Calculated properties

Task: estimate the PBEsol on HSE06 geometries result for a Mg–Si defect pair (Mg_Hf–Si_Hf) in monoclinic HfO2 (charge -1, spin 1/2, about C1 symmetry, nucleus: Hf with 7 O at 2.03 to 2.33 Å, 3.51 Å from the atom with the most spin) (remark: this charge is never the stable one).
Answer: atomic spin population (Voronoi partitioning) 0.002 electrons